First-principles data

With DFT (PBEsol), we obtain for AlAsGaSb [Pmm2] (lattice parameters set to GaAlPSb values) a mean NN distance of 2.475 Å and a mean distance between the arsenic site and the 4 closest atoms of 2.446 Å. Calculations on Lu<sub>2</sub>O<sub>3</sub> [P-3m1] (lattice parameters set to La<sub>2</sub>O<sub>3</sub> values) with DFT (PBEsol) (remark: doubtful) yield a mean NN distance of 2.362 Å. Calculations on Ta7Fe6 [R-3m] (+1.6% biaxial strain in the (0001) plane) with DFT (PBE) yield a density of electronic states g(E) within roughly 0.4 eV on either side of the Fermi level of 1.050 states/eV per atom, a spin polarization P close to the Fermi level of -12.65 % and a maximum local spin moment of 1.241 μ_B. With DFT (PBEsol), we obtain for InAlO3 [R3c] a m<sub>e</sub>* of 0.27 mₑ. With r²SCAN+D3(BJ), we obtain for BiKO<sub>2</sub> [R-3m] (at 7.5 gigapascals) (remark: doubtful) a directionally averaged hole effective mass (harmonic mean) of 1.998 mₑ. Calculations on GePd<sub>4</sub>Si [P-6m2] with DFT (PBE) yield a density of electronic states g(E) within roughly 0.2 eV on either side of the Fermi level of 0.492 states/eV per atom. Calculations on a 2D sheet of S<sub>8</sub>Sn<sub>3</sub>Zr (biaxial strain ε<sub>∥</sub> = +2.4%) with r2SCAN meta-GGA yield an ionisation energy of 7.11 eV. With DFT (PBEsol), we obtain for Hf<sub>3</sub>N<sub>8</sub>Si<sub>3</sub> [C2] (remark: doubtful) a directionally averaged hole effective mass (harmonic mean) of 1.353 mₑ. Calculations on a 2D sheet of Hf<sub>4</sub>S<sub>3</sub>Se<sub>2</sub>Te<sub>3</sub> (biaxial strain ε<sub>∥</sub> = +1%) with DFT (PBEsol) yield a theoretical energy band gap of 0.00 eV. With DFT (PBE), we obtain for ScGaAl2N4 [P-42m] a theoretical minimum direct energy gap of 3.409 eV. Calculations on Mo<sub>2</sub>SSe<sub>3</sub> [P3m1] ((0001) in-plane biaxial strain of +1.5%, no out-of-plane cell relaxation) with PBE+D3(BJ) yield a minimum optical phonon frequency ω<sub>min</sub> at the Γ point (imaginary modes negative) of 28.76 1/cm. With PET-OMat-S (machine-learned potential), we obtain for AgScSe<sub>2</sub> [P4/mmm] a minimum optical phonon frequency ω<sub>min</sub> at the Γ point (imaginary modes negative) of -68.89 1/cm. With GFN1-xTB (tight binding), we obtain for O<sub>8</sub>Ti<sub>3</sub>Zr [Cm] (biaxially strained by +0.8% in the (100) plane) a mean atomic volume of 11.4 Å³ per atom. Calculations on Ga2Al3P3As2 [Imm2] with GFN1-xTB (tight binding) yield a mean atomic volume of 22.0 Å³ per atom. With PET-OMat-S (machine-learned potential), we obtain for C<sub>4</sub>Hf<sub>6</sub>SiV [P-6m2] an incompressibility of 160 GPa. With MACE-MPA-0 (machine-learned potential), we obtain for CuIn [Imma] a mean atomic volume of 18.2 Å³ per atom.